DFT results

r²SCAN+rVV10 predicts that monoclinic Mg$_{3}$Te$_{2}$Se (space group Cc) has a compression modulus of 42 GPa.
GGA-PBEsol predicts that HfTi2N3 (space group Immm) has a compression modulus of 286 GPa.
r²SCAN+rVV10 gives trigonal Ta$_{3}$W$_{2}$Mo$_{4}$ (space group P-3m1) a compression modulus of 268 GPa.
r²SCAN+rVV10 predicts that CdGaSbTe (space group R3m) has a compression modulus of 48 GPa.
r²SCAN predicts that LaNi2Al3 (space group Cmcm) has a compression modulus of 105 GPa.
r²SCAN gives Pb8Ti8O23 (space group Pm) a compression modulus of 64 GPa.
r²SCAN gives tetragonal La$_{8}$Sn$_{5}$Te (space group I-4) a compression modulus of 50 GPa.
r²SCAN predicts that rhombohedral Y$_{3}$GaO$_{6}$ (space group R-3) has a compression modulus of 159 GPa.